Experimentally, CuInS1.5Se0.5 (alloy, I-42d) has a band gap of 1.3 eV (film, spray pyrolysis). Within HSE, ordered CuInS1.5Se0.5 (C2) is found to have a calculated bandgap energy of 0.72 eV.